First-principles data

At the HSE06 on r2SCAN geometries level, an In atom (bonded to 6 O; 3.81 Å from the defect) at interstitial H (charge -1; as H on metal; nearest metals Ga at 1.8 Å, In at 2.0 Å, In at 2.7 Å, Ga at 3.2 Å and In at 3.4 Å) in non-crystalline In-Ga oxide of metal composition In:Ga = 1:2 (remark: such values missed their lab check, which had only other elements; a learned potential made the glass; usually not the lowest form at this charge) shows an indium-115 quadrupolar coupling C_Q of -98 MHz. At the DFT-HSE06 level, a Si vacancy near the interface of nitrided SiO2 on the polar faces of 4H-SiC (0.6 Å into the 4H-SiC from interface 1, the Si face, (0001), of 4H-SiC against nitrided SiO2, at a site bonded to 3 C + 1 N) (remark: one site in one model; a metastable level; the defect moves or rebonds away from this site; a broken-symmetry spin state; this method missed its lab check; includes rebonding) shows a vertical transition level for charge 0 to -1 above the VBM of 4H-SiC of 3.06 eV, a reorganization energy in the final charge state, q = 0 → -1 of 0.79 eV, a vertical transition level for charge -1 to 0 above the VBM of 4H-SiC of 0.31 eV, a reorganization energy in the final charge state, q = -1 → 0 of 1.97 eV and a configuration coordinate displacement ΔQ for the 0/-1 transition of 12.0 amu^½ Å. At the PBE0-D3(BJ) on r2SCAN+rVV10 geometries level, the reaction Al-N + NH3 → Al-NH2 + H-N of one molecule with one Al-N bond in amorphous Al3O3N (at one 2.04 Å bond picked as typical, with the attacked Al bonded to 4 O and 1 N, and the leaving N to 4 Al at angles of 108°, 117° and 124° to the bond) (remark: a learned potential made the glass; the molecule splits at another bond first) shows a calculated product-state energy gap of the cell at the Gamma point of 5.49 eV. According to r2SCAN on HSE06 geometries, Ge on Si's site next to Te on Si's site in diamond cubic Si [Fd-3m] (charge +1, spin 1/2, about C3v symmetry, nucleus: Ge with 3 Si at 2.37 to 2.38 Å and 1 Te at 2.73 Å, part of the defect and with the most spin) (remark: probably depends on the cell's size; sensitive to the k-mesh; rough, as it's sensitive to the k-mesh; the isotropic part lacks core polarization) has an isotropic ⁷³Ge hyperfine constant of -1.87 MHz and an anisotropic ⁷³Ge hyperfine coupling constant b (A∥ = a + 2b) of -4.62 MHz. According to r2SCAN with semicore states, an In atom (bonded to 6 O at 2.05 to 2.53 Å) in amorphous 4:1:1 indium-gallium-zinc oxide (defect-free, quenched sample 5) (remark: such values missed their lab check, which had only other elements; a learned potential made the glass) has an indium-115 quadrupolar coupling C_Q of 248 MHz. According to DD-PBE0 on HSE06 geometries, the Ga_As-V_As associate in zinc-blende gallium arsenide [F-43m] (charge +2, spin 1/2, about Cs symmetry, nucleus: As with 4 Ga at 2.43 to 2.46 Å, 4.02 Å from the atom with the most spin, mean of 2 alike) (remark: probably depends on the cell's size; rough, as it's sensitive to the k-mesh) has a ⁷⁵As NQCC of -12.6 MHz. At the DD-r2SCAN level, the B_C-H_i associate in carbon (C) [Fd-3m] (net spin 0 μB at charge 0 and 1 μB at charge -1) (remark: the pair isn't bound at some charges; one vibration describes it poorly; from an extrapolated curve; such barriers missed their lab check, and real ones can be far lower) shows a nonradiative electron capture barrier in the Marcus approximation, charge state 0 before capture of 0.08 eV. According to HISS, an In dangling bond (backed by two As and one O) near the interface of Al2O3 on In-terminated InAs(001) (0.7 Å into the InAs from interface 2, the lower cation-terminated (001) face of InAs against Al2O3, total charge +1, reaction: In-H → bare In + H in a nearby bond) (remark: one path at one site in one model; the atom ends bonded to another, not bare; may include a change elsewhere in the stack; not checked against measurements) has an energy of the transition state relative to the final state of 1.06 eV. According to CCSD(T)//ωB97X-D3(BJ), the gas-phase ion-pair formation e⁻ + In(NHMe)3 → In(NHMe)2⁻ + NHMe⁺ (rearranged) + e⁻ (remark: not checked against measurements) has a thermochemical threshold E_th(0 K) of 6.75 eV. At the ωB97M-V/SMD//B3LYP-D4 level, the first intermediate in the aqueous oxidation of the Si-Si bond of SiF3-SiH2F (a cluster model of silicon) by H2O2 (3 further explicit waters, etchant at 1 mol/L, multistep oxidation; at this point: with the bond whole) shows a WBI of the Si–Si bond to the leaving group of 0.89, an intrinsic atomic orbital (IAO) charge on the Si center of 1.64 e and a leaving Si atom charge (IAO) of 0.87 e. At the r2SCAN with HSE06 band edges level, cerium-site silver in fluorite CeO2 (at the chemical-potential limit giving the lowest formation energy, Δμ(Ag) = 0 eV, Δμ(Ce) = -8.97 eV (elemental references)) (remark: not checked against measurements) shows a formation energy at the VBM for charge state -2 of 7.60 eV, a formation energy at the VBM for charge state -3 of 9.57 eV and an E_form (E_F at midgap) of 3.87 eV. At the DD-PBE0 on HSE06 geometries level, Pd on Sn's site in rutile SnO2 [P42/mnm] (charge -1, spin 1/2, about C2h symmetry, nucleus: Sn with 6 O at 2.05 to 2.08 Å, 3.69 Å from the atom with the most spin, mean of 4 alike) (remark: the isotropic part lacks core polarization) shows an isotropic ¹¹⁹Sn hyperfine coupling constant A_iso of -32.1 MHz and an anisotropic part (A∥ − a)/2 of the ¹¹⁹Sn hyperfine interaction of -1.31 MHz. At the PBEsol (partly with r2SCAN force constants) + T-matrix and Boltzmann transport level, a Zr_Al center in alpha-alumina (neutral, 1 unpaired electron, 1e20 defects/cm³, averaged over directions) (remark: the same calculation in r2SCAN missed its lab check; leaves out scattering by the defect's spin or reorientation; sensitive to a small gap between the defect's levels) shows a lattice thermal conductivity at 300 K with defect scattering from the mass difference only of 29.8 W m-1 K-1 and a lattice thermal conductivity κ_L at 300 K including only the force-constant perturbation of the defect of 28.2 W m-1 K-1. At the DD-PBE0 on HSE06 geometries level, the Al_Ga-Mg_Ga associate in monoclinic gallium oxide (charge +1, spin 1, on the Ga site with 6 O at a mean 2.00 Å and the Ga site with 6 O at a mean 2.00 Å, about C1 symmetry, nucleus: Mg with 6 O at 1.96 to 2.16 Å, part of the defect, 2.14 Å from the atom with the most spin) (remark: the isotropic part lacks core polarization) shows an isotropic HFCC of magnesium-25 of 1.91 MHz and an anisotropic ²⁵Mg hyperfine coupling constant b (A∥ = a + 2b) of 0.14 MHz. According to PBEsol ΔSCF on r2SCAN+rVV10 geometries, an N atom (bonded to 2 C and Al; accepting an H bond from O) of intact adsorbed Al(NMe2)3 on OH-terminated amorphous HfO2 (6.7 OH nm⁻²) (coverage 0.84 per nm²) (remark: not checked against measurements; one small patch, and a learned potential made the glass; at best metastable, as a reacted form is lower) has a N 1s core-level shift (CLS) with respect to nitrogen bonded to 2 C and one Al in the free tris(dimethylamido)aluminium molecule of -0.63 eV. According to TASK on r2SCAN+rVV10 geometries, P-3m1 HfS2 doped with 3.1×10^20 cm^-3 Nb on Hf sites (2.08% substitution) (bulk layered crystal, periodic array of neutral dopants, at the undoped r2SCAN+rVV10 lattice, site symmetry 2/m, no spin-orbit coupling) (remark: not checked against measurements; another form is close in energy, and other methods may prefer it) has a conduction band velocity renormalization v/v_undoped at the nominal Fermi level for one electron per dopant (corrected for Brillouin-zone folding) of 0.98, a fraction of spectral weight remaining in the unfolded conduction band at the one-electron-per-dopant filling level of 89 %, a Nb character of the CB (at E_F for 1 e⁻ per dopant) of 4.2 % and a CB weight on replaced host atom (undoped, at E_F for n = N_dopant) of 1.7 %. At the r2SCAN on HSE06 geometries level, the Ge_Y-H_i associate in cubic yttrium oxide [Ia-3] (charge +1, spin 1/2, on the Y site with 6 O at a mean 2.28 Å, about C1 symmetry) (remark: this charge is never the stable one) shows a total germanium spin population of 0.33 electrons, a total hydrogen spin population of 0.15 electrons, a total oxygen spin population of 0.49 electrons and a total yttrium spin population of 0.02 electrons. At the r2SCAN molecular dynamics level, one impact of a neutral 25 eV Xe atom on clean W(110) surface (incident along the normal, aimed at a point 0.1 Å from the highest W atom, on a line that passes 0.10 Å from W at the top and 1.48 Å from W 2.1 Å below the top, slab at 0 K, depths below the host's highest atom, negative above it) (remark: one trajectory, not a mean) shows an instantaneous projectile kinetic energy (t = 76.6 fs) of 1.61 eV, an instantaneous projectile kinetic energy (t = 111.5 fs) of 2.39 eV, an instantaneous projectile kinetic energy (t = 147.4 fs) of 2.61 eV and an instantaneous projectile kinetic energy (t = 183.4 fs) of 2.62 eV. According to DFT-HSE06, a Re_Al center in GaAl3P4 [P-43m] (an ordered alloy) has an E_ZPL (electron capture, initial charge +1) of 1.44 eV, a d_FC (electron capture, initial charge state +1) of 0.11 eV, a PL peak position for radiative electron capture by the +1 charge state of 1.33 eV and a FWHM at 300 K of the luminescence from electron capture by a centre of charge +1 of 0.18 eV. At the RPBE//rev-vdW-DF2 level, CH3CH2OH* → CH3CHOH* + H* on EtCp-precovered Ir(111) (1.9 EtCp/nm²) (1.61 nm² cell) shows an intrinsic activation energy of the surface step, from the adsorbed reactant of 0.82 eV and an E_a of the reverse step, with the products adsorbed apart as the reference of 0.92 eV. At the PBE0-D3(BJ)/SMD//B3LYP-D4 level, Ga-Sb bond oxidation in an aqueous medium with Br2 as the oxidizing agent (GaSb represented by a Ga(OH)2(H2O)-SbH2 cluster) (3 further explicit waters, etchant at 1 mol/L, multistep oxidation) (remark: this method missed its lab check; includes the metal's uptake of water; the metal may hold too few waters) shows a free energy of the first intermediate with respect to the isolated reactants, after oxidant splitting with the bond intact and no new non-aqua group on the metal, 25 °C of -178.6 kJ/mol, a relative Gibbs free energy of intermediate 2 vs. separated reactants, target bond still intact, no new ligand other than water on the metal after oxidant cleavage, at 25 °C of -214.7 kJ/mol and a ΔG(separated reactants → product complex) at 25 °C of -269.8 kJ/mol. At the r2SCAN+rVV10 level, an S atom (in CH3O3S; bonded to 3 O and C; accepting an H bond from O) of reacted MeSO3H (split into CH3O3S (on Cu) and H (on O)) on bare Cu2O(111) (coverage 0.81 per nm²) (remark: another termination may be more stable; the surface is metastable, as it has a lower form; includes a rearrangement of the slab; other products may be lower) shows a smallest bonded S–O distance of 1.45 Å, a longest S–O bond length of 1.50 Å, a d(S–C) of 1.76 Å, a H···A contact length of the accepted hydrogen bond (D = O) of 2.58 Å and a height h above the top non-H atom of the adsorbate-free slab of 2.1 Å. At the DFT-HSE06 level, Er on Zn's site in Zn4SeS3 [P-43m] (an ordered alloy) shows a nearest-neighbour distance d_NN of Er (neighbour: S), charge +1 of 2.57 Å and a distance of the Er atom from the lattice site, charge +1 of 0.06 Å. At the HSE06 ΔSCF on r2SCAN+rVV10 geometries level, a C atom (in C4H10BO2; bonded to 3 H and C; one of 2 alike) of the adsorbed product of the step O-H* + B(OEt)3 → O-B(OEt)2* + EtOH on α-cristobalite SiO2(101) with 4.9 Q³ silanols/nm² (coverage 0.61 per nm²) (remark: not checked against measurements; the product may have lower forms) shows a core-level C 1s binding-energy shift (relative to C bonded to 3 H and C in gaseous B(OEt)3) of -0.20 eV.